We ran HSE06+D3(BJ) on a 2D form of Ga₂Se₃ [C2/m, #12] (2-layer) and found that its E_vac − E_VBM is 5.71 eV.

When a (112̄0) slab of CdO₃Sn [R3c, #161] (8.3 Å slab) is calculated with HISS+SOC, the E_vac − E_VBM is 8.07 eV.